compound, symmetry, system, method, remark, result, measured
TaNb7C8, Fmm2, on the lattice of TaNb7N8, revTPSS, -, electronic density of states near the Fermi level (within about 0.4 eV) 0.711 states/eV per atom, -
ZrTaNb4N6, C2/m, +1% biaxial strain in the (100) plane, r²SCAN, -, electronic density of states near the Fermi level (within about 0.4 eV) 0.292 states/eV per atom; strain energy Es 3.005 meV/atom; average of the two in-plane principal stresses (tension taken as positive) 4.562 GPa, -
orthorhombic WHfO4, Pmn2_1, -, revPBE, -, electronic density of states near the Fermi level (within about 0.4 eV) 0.354 states/eV per atom, -
orthorhombic TaS, Pnma, -, GGA-PBE, -, electronic density of states near the Fermi level (within about 0.4 eV) 0.571 states/eV per atom, -
hexagonal ReMoW2S8, P-6m2, biaxially strained by +2% in the (0001) plane, PBE+D3(BJ), -, electronic density of states near the Fermi level (within about 0.4 eV) 0.269 states/eV per atom; strain energy Es 8.397 meV/atom; average of the two in-plane principal stresses (tension taken as positive) 3.933 GPa, -
hexagonal ReW3Se8, P-6m2, -, GGA-PBE, "doubtful: the average over energy may be far from the value at the Fermi level itself, and can even change the other way", electronic density of states near the Fermi level (within about 0.4 eV) 0.253 states/eV per atom, -
monoclinic Mo2TiWSe8, Pm, -, r2SCAN+rVV10, -, electronic density of states near the Fermi level (within about 0.4 eV) 0.382 states/eV per atom, -
ZrHfSi4, C2/m, on the lattice of ZrTiSi4, LAK, -, electronic density of states near the Fermi level (within about 0.4 eV) 0.238 states/eV per atom, -
rocksalt ZnTe, Fm-3m, -, r2SCAN+D3(BJ), -, electronic density of states near the Fermi level (within about 0.4 eV) 0.358 states/eV per atom, -
monoclinic MoW3S4Te4, Pm, -, GGA-PBE, -, electronic density of states near the Fermi level (within about 0.4 eV) 0.282 states/eV per atom, -
monoclinic SnTi2WS8, C2/m, -, GFN1-xTB (tight binding), -, electronic density of states near the Fermi level (within about 0.4 eV) 0.594 states/eV per atom, -
cubic Fe, Im-3m, magnetic moments reversed on every other (001) plane, LDA, -, electronic density of states near the Fermi level (within about 0.4 eV) 2.835 states/eV per atom; maximum local spin moment 0.000 μ_B, "Fe (bcc, Im-3m): ordered moment 2.2 μB (for Fe, 0 K, neutron diffraction)"